Calculated properties

Q: What does LAK on r2SCAN geometries give for an O atom (bonded to 2 In and 1 Zn; 3.06 Å from the defect) at an O vacancy (charge 0; the missing O was bonded to 3 In and 1 Zn; nearest metals In at 1.7 Å, Zn at 2.0 Å, In at 2.5 Å, In at 2.9 Å and In at 2.9 Å) in InGaZnO4 in a low-density amorphous state at 5.53 g/cm³ (remark: such values missed their lab check; a learned potential made the glass)?
A: The quadrupole coupling C_Q of ¹⁷O is 4.78 MHz.